Calculated properties

DFT (PBEsol) gives the (1 0 0) facet of tetragonal ZnNaP (No. 129) (12.0 Å film) an average distance from each atom to its closest neighbor of 2.584 Å, a slab thickness between the outermost nuclei of 10.03 Å and a shortest interatomic contact of 2.306 Å. DFT (PBEsol) predicts that the (1 1 0) facet of monoclinic W6C5 (No. 12) (8.7 Å film) has an average distance from each atom to its closest neighbor of 2.022 Å, a slab thickness between the outermost nuclei of 7.596 Å and a shortest interatomic contact of 1.956 Å. DFT (PBEsol) predicts that the (001) surface of Sc2InN3 (Immm) (4.8 Å film) has an average distance from each atom to its closest neighbor of 2.230 Å, a slab thickness between the outermost nuclei of 3.241 Å and a shortest interatomic contact of 2.187 Å. r2SCAN+D3(BJ) predicts that a nanosheet of monoclinic ordered Sb2Se1.5Te1.5 (No. 12) (1 layer) has an average distance from each atom to its closest neighbor of 2.884 Å, a z_max − z_min of the atomic positions of 7.246 Å, a unit-cell parameter a of 4.140 Å and a b of 7.164 Å. DFT (PBEsol) gives the (11-20) facet of rhombohedral yttrium cobaltite (No. 167) (5.3 Å film) an average distance from each atom to its closest neighbor of 1.932 Å, a slab thickness between the outermost nuclei of 4.604 Å and a shortest interatomic contact of 1.839 Å. DFT (PBE) predicts that the (10-10) surface of SiNb2N3 (P-3m1) (7.4 Å film) has an average distance from each atom to its closest neighbor of 1.924 Å, a slab thickness between the outermost nuclei of 6.400 Å and a shortest interatomic contact of 1.787 Å. PBE+D3(BJ) gives a nanosheet of hexagonal NbSeTe (No. 186) (2 layers) an average distance from each atom to its closest neighbor of 2.658 Å, a z_max − z_min of the atomic positions of 10.10 Å and a mean interlayer spacing ⟨d⟩ of 6.580 Å. DFT (PBE) gives a film, in (110) orientation, of cadmium telluride (about 9 Å thick, with S for the outermost Te) an average distance from each atom to its closest neighbor of 2.624 Å, a z_max − z_min of the atomic positions of 6.597 Å and a separation between a replacement atom and the closest atom in the rest of the thin film of 2.537 Å. DFT (PBEsol) predicts that a film, in (111) orientation, of In3La (about 8 Å thick, with Pb for the outermost In) has an average distance from each atom to its closest neighbor of 3.283 Å and a z_max − z_min of the atomic positions of 5.699 Å. DFT (PBEsol) gives the (11-20) facet of rhombohedral SmRbS2 (No. 166) (6.2 Å film) an average distance from each atom to its closest neighbor of 2.835 Å, a slab thickness between the outermost nuclei of 4.514 Å and a shortest interatomic contact of 2.650 Å. DFT (PBE) gives a film, in (10-10) orientation, of aluminum (about 7 Å thick, with Ru for the outermost Al) an average distance from each atom to its closest neighbor of 2.571 Å, a z_max − z_min of the atomic positions of 5.090 Å and a separation between a replacement atom and the closest atom in the rest of the thin film of 2.484 Å. DFT (PBE) predicts that the (1 1 0) facet of tetragonal CrWNb2N2 (No. 99) (6.5 Å film) (remark: doubtful) has an average distance from each atom to its closest neighbor of 2.066 Å, a slab thickness between the outermost nuclei of 4.690 Å and a shortest interatomic contact of 1.936 Å. DFT (PBE) predicts that a film, in (001) orientation, of indium monotelluride (about 9 Å thick, with Ga for the outermost In) has an average distance from each atom to its closest neighbor of 2.914 Å, a z_max − z_min of the atomic positions of 5.941 Å and a separation between a replacement atom and the closest atom in the rest of the thin film of 2.858 Å. DFT (PBEsol) gives the (1 0 0) facet of orthorhombic ordered Sn0.5Ge0.5O2 (No. 65) (12.9 Å film) an average distance from each atom to its closest neighbor of 1.910 Å, a slab thickness between the outermost nuclei of 12.58 Å and a shortest interatomic contact of 1.797 Å. r2SCAN meta-GGA predicts that the (11-20) facet of rhombohedral potassium chromium disulfide (No. 166) (3.6 Å film) has an average distance from each atom to its closest neighbor of 2.519 Å, a slab thickness between the outermost nuclei of 2.658 Å and a shortest interatomic contact of 2.294 Å. r2SCAN+D3(BJ) predicts that a nanosheet of monoclinic ordered GaSe0.25S0.75 (No. 8) (2 layers) has an average distance from each atom to its closest neighbor of 2.347 Å, a z_max − z_min of the atomic positions of 12.57 Å and a mean interlayer spacing ⟨d⟩ of 7.856 Å. DFT (PBEsol) predicts that the (001) surface of PtPb4 (Ccce) (6.7 Å film) has an average distance from each atom to its closest neighbor of 2.724 Å, a slab thickness between the outermost nuclei of 5.191 Å and a shortest interatomic contact of 2.689 Å. PBE+D3(BJ) gives a nanosheet of monoclinic BiSbSeTe2 (No. 12) (2 layers) an average distance from each atom to its closest neighbor of 2.999 Å, a z_max − z_min of the atomic positions of 17.11 Å and a mean interlayer spacing ⟨d⟩ of 9.912 Å. DFT (PBE) gives the (1 0 0) facet of orthorhombic NiPtSi2 (No. 31) (7.0 Å film) an average distance from each atom to its closest neighbor of 2.322 Å, a slab thickness between the outermost nuclei of 5.293 Å and a shortest interatomic contact of 2.246 Å. DFT (PBE) gives the (11-20) surface of CoTe (P63/mmc) (7.9 Å film) an average distance from each atom to its closest neighbor of 2.509 Å, a slab thickness between the outermost nuclei of 6.097 Å and a shortest interatomic contact of 2.455 Å. DFT (PBE) predicts that the (10-10) facet of trigonal TiTa2C3 (No. 164) (5.4 Å film) has an average distance from each atom to its closest neighbor of 2.026 Å, a slab thickness between the outermost nuclei of 4.218 Å and a shortest interatomic contact of 2.005 Å. DFT (PBE) predicts that the (11-20) surface of CdZn2O3 (P3m1) (8.4 Å film) has an average distance from each atom to its closest neighbor of 1.982 Å, a slab thickness between the outermost nuclei of 7.312 Å and a shortest interatomic contact of 1.871 Å. DFT (PBEsol) predicts that the (11-20) facet of rhombohedral CoLiOSe (No. 160) (4.7 Å film) has an average distance from each atom to its closest neighbor of 1.962 Å, a slab thickness between the outermost nuclei of 3.371 Å and a shortest interatomic contact of 1.812 Å. DFT (PBEsol) predicts that the (0 1 0) facet of orthorhombic Rb3Cs3Cl3IBr2 (No. 35) (8.7 Å film) has an average distance from each atom to its closest neighbor of 3.464 Å, a slab thickness between the outermost nuclei of 5.999 Å and a shortest interatomic contact of 3.349 Å. PBE+D3(BJ) predicts that a nanosheet of monoclinic ordered Sb2S1.5Te1.5 (No. 8) (2 layers) has an average distance from each atom to its closest neighbor of 2.802 Å, a z_max − z_min of the atomic positions of 16.95 Å and a mean interlayer spacing ⟨d⟩ of 9.698 Å. DFT (PBE) gives a nanosheet of TaSeS an average distance from each atom to its closest neighbor of 2.522 Å, a z_max − z_min of the atomic positions of 3.484 Å, a unit-cell parameter a of 5.888 Å, a mean separation ⟨d⟩ between sulfur and its 3 closest neighbors of 2.471 Å and a mean separation ⟨d⟩ between selenium and its 3 closest neighbors of 2.624 Å. DFT (PBEsol) predicts that the (11-20) facet of rhombohedral ordered Sr0.25Ca0.75O (No. 166) (5.2 Å film) has an average distance from each atom to its closest neighbor of 2.336 Å, a slab thickness between the outermost nuclei of 3.536 Å and a shortest interatomic contact of 2.313 Å. DFT-LDA gives the (0 1 0) facet of monoclinic SnMg2Li (No. 8) (6.5 Å film) an average distance from each atom to its closest neighbor of 2.914 Å, a slab thickness between the outermost nuclei of 4.869 Å and a shortest interatomic contact of 2.854 Å. DFT (PBEsol) gives the (1 1 0) facet of tetragonal PdRh (No. 123) (5.8 Å film) an average distance from each atom to its closest neighbor of 2.649 Å, a slab thickness between the outermost nuclei of 3.822 Å and a shortest interatomic contact of 2.622 Å. DFT (PBE) predicts that a film, in (111) orientation, of Ir3Zr (about 9 Å thick, with Ru for the outermost Ir) has an average distance from each atom to its closest neighbor of 2.732 Å, a z_max − z_min of the atomic positions of 6.800 Å and a separation between a replacement atom and the closest atom in the rest of the thin film of 2.727 Å. DFT (PBE) predicts that the (10-10) surface of NiAs-type SnCu (P63/mmc) (7.3 Å film) has an average distance from each atom to its closest neighbor of 2.582 Å, a slab thickness between the outermost nuclei of 5.496 Å and a shortest interatomic contact of 2.516 Å. DFT (PBE) gives a (110) film of BP (about 10 Å thick, with N for the outermost P) an average distance from each atom to its closest neighbor of 1.774 Å, a z_max − z_min of the atomic positions of 7.039 Å and a separation between a replacement atom and the closest atom in the rest of the thin film of 1.543 Å.